CuHg2GaTe4 [I-42m], P substituting for Te, 1 in 16 | DFT-PBEsol | calculated E_gap (HOMO-LUMO) 0.000 eV
WO3 [P-42_1m], W-site Bi (Bi_W), 1 in 8 | DFT-r2SCAN | calculated E_gap (HOMO-LUMO) 0.000 eV
HgGe2S2 [R-3m] | DFT-PBEsol | calculated E_gap (HOMO-LUMO) 0.093 eV | calculated largest energy gap near the Fermi level 0.353 eV
Al3In4As2Sb5 [Cm] | DFT-HSE06 | calculated E_gap (HOMO-LUMO) 0.171 eV
GaAl6P7 [R3], Ti substituting for Al (site 2 of 2), 1 in 12 | DFT-HSE06 | calculated E_gap (HOMO-LUMO) 1.693 eV | total spin magnetic moment of the cell 1 Bohr magnetons | max. atomic spin moment ms 0.850 Bohr magnetons
Al2Ga4InP7 [R3m], neutral P vacancy defect (Vac_P) (site 1 of 7), 42-atom cell | DFT-HSE06 | calculated E_gap (HOMO-LUMO) 0.000 eV | max. atomic spin moment ms 0.142 Bohr magnetons
IrN2 [P2_1/c], Ir-site Be (Be_Ir), 1 in 12 | DFT-HSE06 | calculated E_gap (HOMO-LUMO) 0.000 eV
tetragonal HfO2, Hf-site Fe (Fe_Hf), 12.5% Fe | r2SCAN+rVV10 | calculated E_gap (HOMO-LUMO) 0.600 eV
Pb2SnS2Se [Pm], neutral Se vacancy (next to 4 Pb and 2 Sn), 24-atom cell | HSE12s | calculated E_gap (HOMO-LUMO) 0.000 eV
Al2Ag2SSe3 [C2], S-site P (P_S), 1 in 4 | SCAN0 | calculated E_gap (HOMO-LUMO) 2.027 eV | total spin magnetic moment of the cell 1 Bohr magnetons | max. atomic spin moment ms 0.286 Bohr magnetons
Sn4PbTe5 [C2/m], Sn-site Ag (Ag_Sn) (site 2 of 2), 1 in 12 | SCAN+rVV10 | calculated E_gap (HOMO-LUMO) 0.000 eV
CuScOS [R-3m], O-site Cl (Cl_O), 1 in 8 | DFT (LDA) | calculated E_gap (HOMO-LUMO) 0.228 eV